PW6B95-D3(BJ)//ωB97X-D3(BJ) run on the gas-phase reaction SiCl(CH3)3 + Si(OH)(OSiH3)3 → Si(OH)(CH3)3 + SiCl(OSiH3)3, second reactant: a molecular model of a lone silanol; surface modeled: silica (remark: not checked against measurements) finished: reaction enthalpy at 298 K = 23.4 kJ/mol